DFT results

DFT (r2SCAN) predicts that ordered Sc₀.₅In₀.₂₅Al₀.₂₅N (C2/m) has a shortest Sc–neighbor distance in the first coordination shell of 2.173 angstrom and a maximum first-shell bond length around scandium of 2.323 angstrom. r²SCAN+D3(BJ) predicts that ScSbSe₃ (P2₁/m) has a shortest Sc–neighbor distance in the first coordination shell of 2.700 angstrom and a maximum first-shell bond length around scandium of 2.806 angstrom.